Computed values

BLYP predicts that the orthorhombic FeCo2NiB2(110) surface [Fmm2] (5.4 Å thin film) has a density of states N(E) averaged over approximately E_F ± 0.2 eV of 0.786 states/eV per atom, a spin polarization near the Fermi level of -47.38 % and a maximum atom-resolved spin moment of 2.699 Bohr magnetons.
DFT (r2SCAN) predicts that a film with its surfaces parallel to the (110) planes of TiO2 (thickness ≈ 12 Å) has an electron affinity χ of 4.41 eV.